DFT results

[transition-state theory with Eckart tunneling on ωB97M-V//ωB97X-D3(BJ)] gas-phase reaction PtCl2(CO)2 + HI → PtClI(CO)2 + HCl (remark: this method missed its lab check on rates): log10 rate constant (cm3 molecule-1 s-1, 100 °C, high-P limit) = -21.6, log10 rate constant (cm3 molecule-1 s-1, 200 °C, high-P limit) = -19.8, log10 rate constant (cm3 molecule-1 s-1, 300 °C, high-P limit) = -18.7, log10 rate constant (cm3 molecule-1 s-1, 400 °C, high-P limit) = -17.8
[transition-state theory with Eckart tunneling on ωB97M-V//ωB97X-D3(BJ)] gas-phase oxidative addition NbCp(CO)3 + Si2H6 → Nb(SiH3)2Cp(CO)3 (remark: this method missed its lab check on rates; overstated, as the saddle lies below the reactants; may be far slower at low pressure): log10 rate constant (cm3 molecule-1 s-1, 100 °C, high-P limit) = -13.4, log10 rate constant (cm3 molecule-1 s-1, 200 °C, high-P limit) = -13.8, log10 rate constant (cm3 molecule-1 s-1, 300 °C, high-P limit) = -14.0, log10 rate constant (cm3 molecule-1 s-1, 400 °C, high-P limit) = -14.1
[transition-state theory with Eckart tunneling on PW6B95-D3(BJ)//ωB97X-D3(BJ)] gas-phase insertion MoH2Cp2 + SiCl2 → MoH(SiHCl2)Cp2 (remark: the same calculation in ωB97M-V missed its lab check on rates; part of the path wasn't followed, so the barrier may be higher; may be far slower at low pressure): log10 rate constant (cm3 molecule-1 s-1, 100 °C, high-P limit) = -16.1, log10 rate constant (cm3 molecule-1 s-1, 200 °C, high-P limit) = -15.8, log10 rate constant (cm3 molecule-1 s-1, 300 °C, high-P limit) = -15.6, log10 rate constant (cm3 molecule-1 s-1, 400 °C, high-P limit) = -15.5
[transition-state theory with Eckart tunneling on PBE0-D3(BJ)//ωB97X-D3(BJ)] gas-phase silylation RhCp(CO)2 + SiH4 → Rh(SiH3)(CO)2 + CpH (remark: not checked against measurements; a lower saddle may exist): log10 rate constant (cm3 molecule-1 s-1, 100 °C, high-P limit) = -31.1, log10 rate constant (cm3 molecule-1 s-1, 200 °C, high-P limit) = -27.3, log10 rate constant (cm3 molecule-1 s-1, 300 °C, high-P limit) = -24.8, log10 rate constant (cm3 molecule-1 s-1, 400 °C, high-P limit) = -23.1
[transition-state theory with Eckart tunneling on PW6B95-D3(BJ)//ωB97X-D3(BJ)] the gas-phase ligand exchange Mo(CH2CHCH2)Cp(CO)2 + Si2H6 → MoHCp(CO)2 + CH2CHCH2SiH2SiH3 (remark: not checked against measurements): log10 rate constant (cm3 molecule-1 s-1, 100 °C, high-P limit) = -36.7, log10 rate constant (cm3 molecule-1 s-1, 200 °C, high-P limit) = -32.1, log10 rate constant (cm3 molecule-1 s-1, 300 °C, high-P limit) = -29.1, log10 rate constant (cm3 molecule-1 s-1, 400 °C, high-P limit) = -27.0
[transition-state theory with Eckart tunneling on r²SCAN-D4//ωB97X-D3(BJ)] the gas-phase abstraction Pt(MeCp)(CH3)3 + CH3 → Pt(cyclo[C(CH2)CHCHCHCH])(CH3)3 + CH4 (remark: not checked against measurements): log10 rate constant (cm3 molecule-1 s-1, 100 °C, high-P limit) = -16.0, log10 rate constant (cm3 molecule-1 s-1, 200 °C, high-P limit) = -15.5, log10 rate constant (cm3 molecule-1 s-1, 300 °C, high-P limit) = -15.1, log10 rate constant (cm3 molecule-1 s-1, 400 °C, high-P limit) = -14.8
[transition-state theory with Eckart tunneling on ωB97M-V//ωB97X-D3(BJ)] gas-phase addition reaction of VOCl3 with N2H4 giving V(NH2NH)(OH)Cl3 (remark: not checked against measurements; may be far slower at low pressure): log10 rate constant (cm3 molecule-1 s-1, 100 °C, high-P limit) = -28.2, log10 rate constant (cm3 molecule-1 s-1, 200 °C, high-P limit) = -25.6, log10 rate constant (cm3 molecule-1 s-1, 300 °C, high-P limit) = -23.8, log10 rate constant (cm3 molecule-1 s-1, 400 °C, high-P limit) = -22.4
[transition-state theory with Eckart tunneling on ωB97M-V//ωB97X-D3(BJ)] CuCl + SiH2Cl2 → CuH(SiHCl2)Cl (gas phase, oxidative addition) (remark: this method missed its lab check on rates; part of the path wasn't followed, so the barrier may be higher; needs a change of spin, so may be far slower; may be far slower at low pressure; a path in another spin may be far faster): log10 of the high-pressure-limit rate constant (cm³ molecule⁻¹ s⁻¹) for the triplet pathway at 100 °C = -50.9, log10 of the high-pressure-limit rate constant (cm³ molecule⁻¹ s⁻¹) for the triplet pathway at 200 °C = -43.0, log10 of the high-pressure-limit rate constant (cm³ molecule⁻¹ s⁻¹) for the triplet pathway at 300 °C = -37.8, log10 of the high-pressure-limit rate constant (cm³ molecule⁻¹ s⁻¹) for the triplet pathway at 400 °C = -34.1